{"compound": "rutile TiO2", "space_group": "P42/mnm", "system": "Mo on Ti's site, charge -1, spin 3/2, about D2h symmetry, nucleus: Mo with 6 O at 2.05 to 2.06 Å, part of the defect and with the most spin", "method": "r²SCAN on HSE06 geometries", "remark": "not checked against measurements", "CQ(⁹⁵Mo) [MHz]": -2.04}
{"compound": "4H-SiC", "system": "molybdenum incorporated on the silicon sublattice, 4H polytype, charge +1, spin 1/2, on the quasi-cubic site of Si, about Cs symmetry, nucleus: Mo with 4 C at 1.97 to 2.01 Å, part of the defect and with the most spin", "method": "PBEsol on HSE06 geometries", "remark": "not checked against measurements; a mean over unlike nuclei or directions", "CQ(⁹⁵Mo) [MHz]": -4.63}